## single N2 molecule on freestanding single-layer 1H-MoS2 with a one-ring pore removing three Mo and three S columns
RPBE-D3(0) on r2SCAN+rVV10 geometries results
remark: r2SCAN+rVV10 missed its lab check on the few such cases measured; the empty sheet may be in a higher spin state; one such state, which may not be the lowest
energy of the chemisorbed state relative to the free gas molecule: -0.62 eV